## gas-phase reaction PH2(OSiMe3) → PH2 + OSiMe3
ωB97M-V//PBE0-D3(BJ) results
remark: not checked against measurements
reaction enthalpy for bond cleavage at 298 K: 389.6 kJ mol⁻¹
ΔrG (298 K, 1 bar): 341 kJ mol⁻¹
ΔrG (500 K, 1 bar): 306 kJ mol⁻¹
ΔrG (700 K, 1 bar): 272 kJ mol⁻¹

## the gas-phase dissociation Ru(allyl)I⁺ → RuI + allyl⁺
ωB97M-V//ωB97X-D3(BJ) results
remark: not checked against measurements; unsure, as CCSD(T) disagrees; a ground state's spin is unsure
energy of dissociation at 0 K: 3.12 eV

## slab of Ge(111) whose top-layer atoms are each capped with one H, etch step (*Ge)2GeF2 + HF(g) → (*Ge)GeF3 + *GeH (HF breaking the Ge-Ge back bond; once the site has reacted with 1 HF), 1.25 nm² cell
transition-state theory on HSE06-D3(BJ)//r2SCAN+rVV10 with a ωB97M-V cluster correction results
remark: r2SCAN+rVV10 missed its lab check on barriers
decadic logarithm of the barrier-crossing frequency per vacant site in s⁻¹ from the gas at 1 Torr and 25 °C: -21.9
decadic logarithm of the barrier-crossing frequency per vacant site in s⁻¹ from the gas at 1 Torr and 250 °C: -11.3
decadic logarithm of the barrier-crossing frequency per vacant site in s⁻¹ from the gas at 1 Torr and 600 °C: -5.5
log₁₀ of the surface reaction rate constant k (s⁻¹) from the adsorbed state at 25 °C: -18.3
log₁₀ of the surface reaction rate constant k (s⁻¹) from the adsorbed state at 250 °C: -5.2
log₁₀ of the surface reaction rate constant k (s⁻¹) from the adsorbed state at 600 °C: 1.7

## amorphous In-Ga-Zn-O (In:Ga:Zn = 1:3:6), O atom (bonded to 1 In, 2 Ga and 1 Zn; 2.91 Å from the defect) at an O vacancy (charge +2; the missing O was bonded to 1 In and 2 Zn; nearest metals In at 2.1 Å, Zn at 2.3 Å, Zn at 3.0 Å, Ga at 3.3 Å and Zn at 3.4 Å)
HSE06 on r2SCAN geometries results
remark: such values missed their lab check; a learned potential made the glass
C_Q(¹⁷O): 2.17 MHz

## AlF3 + SiH2Cl2 → Al(SiHCl2)F2 + HF (silylation, gas phase)
PW6B95-D3(BJ)//ωB97X-D3(BJ) results
remark: not checked against measurements; the saddle lies below the separated products
H(TS) − H(separated reactants) at 298 K on the singlet (S = 0) surface: 159.0 kJ mol⁻¹

## hydroxylated alpha-phase Al2O3 (0001) with 15.3 × 10¹⁴ bridging OH groups per cm², B atom (bonded to 3 C, and to O of the surface) of intact adsorbed BMe3, coverage 0.73 per nm²
r2SCAN ΔSCF on r2SCAN+rVV10 geometries results
remark: its lab check passed, but had no case like this
B 1s binding energy (referenced to the vacuum level of the adsorbate-free surface, calibrated to one measured line): 193.49 eV

## periodic (111) heterostructure of alternating SrTiO3 and LaScO3 perovskite layers, 3 and 1 cation planes in turn, stress-free, space group P1, pseudocubic axes a ≤ b ≤ c, single domain at 0 K and fixed strain
r2SCAN+rVV10 with PBEsol's Born charges and ε∞ results
remark: this method missed its lab check; a very soft mode makes the permittivity uncertain normal to the layers; the cell is polar, so this may be a frozen ferroelectric's response; its symmetry isn't settled; omits the quantum motion that keeps real SrTiO3 non-polar
smallest principal value of the zero-frequency dielectric tensor: 70.9
middle eigenvalue of the static dielectric tensor: 78.5
maximum principal static relative permittivity: 97.5

## amorphous SiO2 with 4.1 OH/nm², (cyclopentadienyl)trimethoxohafnium adsorbed on a full inhibitor layer of (dimethylamino)trimethylsilane (bound by SiMe3(NMe2) + H* → SiC3H9* + C2H7N; 2.8 per nm²), 1.45 nm² cell
transition-state theory on rev-vdW-DF2//r2SCAN+rVV10 results
remark: not checked against measurements; one patch of a glass that a learned potential made; the slab has a lower form; with estimated vibrations
log10 of the rate constant for non-dissociative desorption in s⁻¹ at 150 °C: 12.7

## gaseous Ge(SiMe3)Cl3, name: trichloro(trimethylsilyl)germane
PBE0-D3(BJ)//ωB97X-D3(BJ) results
ionization energy without geometry relaxation: 9.66 eV

## reaction Ti(cyclo[CCHCHCHCH])Cl3* → TiCl3* + cyclo[CCHCHCHCH]* on Si-terminated TiSi(210) (axes b < c < a)
harmonic transition-state theory on r2SCAN+rVV10//rev-vdW-DF2 results
remark: the same calculation in rev-vdW-DF2 missed its lab check on barriers
log10 of the reverse reaction rate per site in s⁻¹ at unit coverages and 300 °C: 10.1

## amorphous In-Zn oxide (In:Zn = 1:3), O atom (bonded to 1 In and 3 Zn; 2.96 Å from the defect) at an O vacancy holding one H (charge -1; as H on metal; the missing O was bonded to 1 In and 3 Zn; nearest metals Zn at 1.5 Å, Zn at 2.0 Å, Zn at 2.1 Å, In at 2.1 Å and In at 3.5 Å)
LAK on r2SCAN geometries results
remark: such values missed their lab check; a learned potential made the glass; it may ionize in a larger cell; metals trap two of the electrons, and in HSE06 such forms are almost never as stable as charge +1
C_Q(¹⁷O): -2.51 MHz

## vitreous GeSe2, reaction Se-Se + HF → Se-F + H-Se of one molecule with one Se-Se bond, lowest found in a search over such bonds
r2SCAN on r2SCAN+rVV10 geometries results
remark: the same calculation in r2SCAN+rVV10 missed its lab check on reaction energies; a learned potential made the glass
overall reaction energy from the free gas molecule and guest-free glass to the product (negative if downhill): 0.89 eV

## amorphous In-Ga-Zn-O (In:Ga:Zn = 2:2:1), Ga atom (bonded to 5 O at 1.84 to 2.08 Å), defect-free, quenched sample 4
r2SCAN with semicore states results
remark: such values missed their lab check; a learned potential made the glass
gallium-71 quadrupolar coupling C_Q: -13.7 MHz

## N dangling bond (backed by two Si) with added F near the interface of nitrided SiO2 on Si(001), 2.0 Å into the amorphous SiO2 from interface 2
r2SCAN meta-GGA results
remark: one site in one model; the site was built around H, so may be tight; a lower structure may be missing; not checked against measurements
energy gained on binding a free fluorine atom when the Fermi level lies at the valence band maximum of silicon: 2.21 eV
binding energy Eb with respect to a free F atom (EF at Si mid-gap, Eb > 0 if bound): 1.83 eV
F binding energy with respect to the isolated atom, Fermi energy at the conduction-band edge of Si (positive if binding is favourable): 1.45 eV

## reaction HCl* + O* → OH* + Cl* on Ru/Si-terminated CsCl-type RuSi(110)
r2SCAN+rVV10//rev-vdW-DF2 results
remark: not checked against measurements
ΔE of reaction with adsorbates at infinite separation: -0.57 eV

## β-Si3N4(0001) with 6.0 NH2 and 6.0 NH per nm², Hf atom (in C6H18HfN3; bonded to 3 N, and to 2 N of the surface) of the adsorbed product of the step N-Hf(NEtMe)3* + NH3 → N-Hf(NH2)(NEtMe)2* + HNEtMe (earlier: Hf(NEtMe)4 binds at N-H and loses NEtMe as HNEtMe), coverage 0.67 per nm²
r2SCAN ΔSCF on r2SCAN+rVV10 geometries results
remark: its lab check passed, but had no case like this; its calibration, in a metal, may not carry over; the product may have lower forms; less sure for a transition metal in a compound
Hf 4f7/2 binding energy (referenced to the vacuum level of the adsorbate-free surface, calibrated to one measured line): 19.15 eV